First-principles data

At the PBEsol0 level, Ga2AlBP4 in Pm (remark: doubtful: it includes the strain energy of another functional's geometry) shows an energy of mixing from GaBP2 and GaAlP2 in the Pmc21 structure of 71.33 meV/atom.